{"formula": "Sr4CaZn", "sg": "P4/mmm", "xc": "r²SCAN", "average volume per atom [Å³ per atom]": 44.5}
{"formula": "cubic YRu", "sg": "Pm-3m", "case": "uniaxially strained by -0.75% along [111]", "xc": "GGA-PBEsol", "average volume per atom [Å³ per atom]": 18.8}
{"formula": "MgGeTe2", "sg": "P4/mmm", "xc": "r²SCAN", "GH [GPa]": 37.38, "Young's modulus (Voigt–Reuss–Hill average) [GPa]": 91.16, "elastic stiffness coefficient c11 [GPa]": 103.0, "elastic stiffness coefficient c12 [GPa]": 42.31, "elastic stiffness coefficient c13 [GPa]": 15.76, "elastic stiffness coefficient c33 [GPa]": 133.3}
{"formula": "SnMo3SSe7", "sg": "Pm", "case": "on the lattice of VMo3SSe7", "xc": "LDA", "average DOS within approximately ±0.4 eV of the Fermi level [states/eV per atom]": 0.211}